Crystal  System  Method  Remark  Excess energy over the mean of the next higher and next lower charge states (positive means never the ground state) [eV]
melt-quenched amorphous InGaZnO4 (quench rate 270 K/ps)  O vacancy (charge +1; the missing O was bonded to 1 In and 3 Zn; nearest metals In at 1.6 Å, Zn at 1.9 Å, Zn at 2.3 Å, Zn at 2.4 Å and Ga at 3.6 Å)  HSE06  not checked against measurements; a learned potential made the glass  1.63
amorphous Ga-Zn-O with Ga:Zn = 1:1  O vacancy (charge +1; the missing O was bonded to 2 Ga and 1 Zn; nearest metals Ga at 1.9 Å, Zn at 2.2 Å, Ga at 2.9 Å, Ga at 3.0 Å and Ga at 3.6 Å)  HSE06  not checked against measurements; a learned potential made the glass  1.09
amorphous InGaZnO_x (In/Ga/Zn molar ratio 1/1/2)  O vacancy (charge +1; the missing O was bonded to 1 In and 3 Zn; nearest metals Zn at 1.9 Å, In at 1.9 Å, Zn at 2.3 Å, Zn at 2.5 Å and Zn at 3.5 Å)  HSE06  not checked against measurements; a learned potential made the glass  0.46
amorphous In-Ga-Zn oxide (In:Ga:Zn = 4:1:1)  O vacancy holding one H (charge 0; as H on metal; the missing O was bonded to 3 In and 1 Ga; nearest metals In at 1.8 Å, In at 1.9 Å, In at 2.5 Å, In at 3.3 Å and In at 3.4 Å)  HSE06  not checked against measurements; a learned potential made the glass; it may ionize in a larger cell  1.00